mBJ predicts that cesium cadmium zinc arsenide (CsCdZn$_{3}$As$_{3}$) (space group Pmm2) has a median energy of optical excitations of 3.931 eV.
DFT (r2SCAN) predicts that titanium oxide (Ti$_{6}$O) (space group P$\bar{3}$1c) (+1.2% isotropic strain within the (10$\bar{1}$0) plane) has a computed electronic band gap of 0.00 eV.
MACE-MPA-0 (machine-learned potential) gives hafnium zirconium oxide (HfZr$_{3}$O$_{8}$) (space group P1) (+1.5% (001) biaxial strain, out-of-plane dimension fixed) a strain-induced change in total energy of 8.185 meV/atom and a ⟨σ$_{∥}$⟩ (tension positive) of 7.318 GPa.
DFT (PBEsol) predicts that GaInCuAgSe$_{4}$ (space group I$\bar{4}$) (+2% isotropic strain within the (100) plane) has a strain-induced change in total energy of 3.331 meV/atom and a ⟨σ$_{∥}$⟩ (tension positive) of 1.124 GPa.